Simulation summary

* ZrTaN(100) surface (space group P4/nmm), t_film = 7.7 Å: PBEsol mean distance to the nearest neighbour 2.115 Å, distance between the film's outermost nuclei 6.145 Å, shortest distance between two atoms 1.987 Å
* cuprite (Cu2O), (111)-oriented surface, t_film = 9.8 Å: PBEsol mean distance to the nearest neighbour 1.840 Å, distance between the film's outermost nuclei 8.723 Å, shortest distance between two atoms 1.818 Å
* PtSnS4 (space group C2/m), two-dimensional (2D) nanosheet, 3 monolayers: PBE+D3(BJ) mean distance to the nearest neighbour 2.429 Å, height between the outermost atoms 13.69 Å, mean spacing of the layers 5.432 Å
* NiIrSi2(100) surface (space group Pmn21), t_film = 7.0 Å: PBE mean distance to the nearest neighbour 2.309 Å, distance between the film's outermost nuclei 5.116 Å, shortest distance between two atoms 2.246 Å
* Bi2Sb2SeTe5(010) surface (space group Cm), t_film = 8.6 Å: PBEsol mean distance to the nearest neighbour 2.799 Å, distance between the film's outermost nuclei 8.139 Å, shortest distance between two atoms 2.566 Å
* Ru, (10-10) film, about 7 Å thick, with Pt for the outermost Ru: PBE mean distance to the nearest neighbour 2.628 Å, height between the outermost atoms 5.391 Å, distance from a replaced site to the nearest atom of the rest of the film 2.655 Å
* AlIn2NP2(11-20) surface (space group P3m1), t_film = 3.8 Å: r2SCAN mean distance to the nearest neighbour 2.178 Å, distance between the film's outermost nuclei 2.878 Å, shortest distance between two atoms 2.060 Å
* Pt(111) surface, t_film = 20.5 Å: PBEsol mean distance to the nearest neighbour 2.763 Å, distance between the film's outermost nuclei 18.07 Å, shortest distance between two atoms 2.760 Å
* MoWSe4 (space group Pmmn), two-dimensional (2D) nanosheet, layer number N = 1: PBE+D3(BJ) mean distance to the nearest neighbour 2.532 Å, height between the outermost atoms 3.360 Å, lattice constant a 3.284 Å, lattice constant b 5.690 Å
* AlCuAg2(010) surface (space group Cm), t_film = 5.9 Å: r2SCAN mean distance to the nearest neighbour 2.523 Å, distance between the film's outermost nuclei 4.282 Å, shortest distance between two atoms 2.405 Å
* ilmenite-type MgGeO3(0001) surface, t_film = 9.3 Å: PBE mean distance to the nearest neighbour 1.915 Å, distance between the film's outermost nuclei 7.437 Å, shortest distance between two atoms 1.863 Å
* Zr2InC MAX phase (space group P63/mmc), (11-20) surface, 6.7 Å film: PBEsol mean distance to the nearest neighbour 2.368 Å, distance between the film's outermost nuclei 4.913 Å, shortest distance between two atoms 2.138 Å
* Sb2SSeTe (space group R3m), two-dimensional (2D) nanosheet, layer number N = 1: PBE+D3(BJ) mean distance to the nearest neighbour 2.821 Å, height between the outermost atoms 7.063 Å, lattice constant a 4.039 Å
* Au4V(110) surface (space group I4/m), t_film = 13.6 Å: PBEsol mean distance to the nearest neighbour 2.781 Å, distance between the film's outermost nuclei 12.53 Å, shortest distance between two atoms 2.716 Å
* B2 MnNi(110) surface, t_film = 8.1 Å: PBEsol mean distance to the nearest neighbour 2.432 Å, distance between the film's outermost nuclei 6.219 Å, shortest distance between two atoms 2.373 Å
* TiSi2, slab model of the (001) surface, t ≈ 11 Å, outermost Ti atoms replaced with Hf: PBEsol mean distance to the nearest neighbour 2.551 Å, height between the outermost atoms 8.838 Å, distance from a replaced site to the nearest atom of the rest of the film 2.681 Å